First-principles data

NNb [Fm-3m], under uniaxial strain perpendicular to (110), in-plane lattice parameters fixed by r2SCAN meta-GGA (remark: in r2SCAN the structure is unstable, or nearly so, even before it's strained) → in-plane normal stress along [001] at maximum stress (tension positive) 47.2 GPa, in-plane normal stress σ ⊥ [001] at σ$_{max}$ (+ for tension) 29.0 GPa, smallest niobium–nitrogen separation at maximum stress between atoms that were neighbours at zero strain 2.21 Å, maximum Nb–N bond length at peak stress (bonds as defined in the unstrained crystal) 2.67 Å
NZr [Fm-3m], (111) biaxial tension, equal in-plane strains, zero out-of-plane normal stress by r2SCAN meta-GGA (remark: past the first instability in r2SCAN) → in-plane normal stress along [1-10] at maximum stress (tension positive) 46.8 GPa, in-plane normal stress σ ⊥ [1-10] at σ$_{max}$ (+ for tension) 46.8 GPa, smallest zirconium–nitrogen separation at maximum stress between atoms that were neighbours at zero strain 2.48 Å, maximum Zr–N bond length at peak stress (bonds as defined in the unstrained crystal) 2.48 Å
CSi [F-43m], under uniaxial strain perpendicular to (110), in-plane lattice parameters fixed by r2SCAN meta-GGA → in-plane normal stress along [001] at maximum stress (tension positive) 15.7 GPa, in-plane normal stress σ ⊥ [001] at σ$_{max}$ (+ for tension) 0.10 GPa, smallest silicon–carbon separation at maximum stress between atoms that were neighbours at zero strain 1.87 Å, maximum Si–C bond length at peak stress (bonds as defined in the unstrained crystal) 2.25 Å
Ru [Fm-3m], under uniaxial strain perpendicular to (111), in-plane lattice parameters fixed by r2SCAN meta-GGA (remark: run without spin, though a magnetic state lies lower at the highest stress; past the first instability in r2SCAN) → in-plane normal stress along [1-10] at maximum stress (tension positive) 16.0 GPa, in-plane normal stress σ ⊥ [1-10] at σ$_{max}$ (+ for tension) 16.0 GPa, minimum Ru–Ru distance at maximum stress among atoms that are neighbors in the unstrained crystal 2.68 Å, max. Ru-Ru interatomic distance at max. stress (zero-strain neighbor list) 3.01 Å